Calculated properties

Rb5AuO2Te (P4/mmm)
functional: DFT (PBEsol)
mean atomic volume: 33.1 Å³/atom

MgCd$_{2}$Zn$_{3}$O$_{6}$ (#6), neutral antisite Zn on the Cd sublattice (site 1 of 2), supercell of 24 atoms
functional: DD-RSH-CAM
theoretical width of the largest electronic gap close to E$_{F}$: 3.050 eV
theoretical energy gap between occupied and unoccupied states: 3.050 eV